DFT results

Zr<sub>5</sub>In<sub>3</sub>B in P6<sub>3</sub>/mcm
functional: r²SCAN
E<sub>form</sub>: -0.51 eV per atom

AuTi<sub>4</sub>N<sub>3</sub> in P6<sub>3</sub>/mmc
functional: r²SCAN
E<sub>form</sub>: -1.59 eV per atom

triclinic C10H18Cl3EuN2O5 in P-1
functional: r2SCAN+rVV10
E<sub>form</sub>: -0.66 eV per atom

TmPtIn in P-62m
functional: r²SCAN
E<sub>form</sub>: -1.14 eV per atom

ScNiPdZn in F-43m
functional: r²SCAN
E<sub>form</sub>: -0.57 eV per atom

Ba<sub>8</sub>AlSn<sub>2</sub> in C2/m
functional: r²SCAN
E<sub>form</sub>: -0.43 eV per atom

MnIr<sub>6</sub>In<sub>5</sub> in Cmmm
functional: r²SCAN
E<sub>form</sub>: -0.18 eV per atom

Bi<sub>2</sub>NiHfO<sub>6</sub> in P2<sub>1</sub>/c
functional: r2SCAN+U
E<sub>form</sub>: -2.04 eV per atom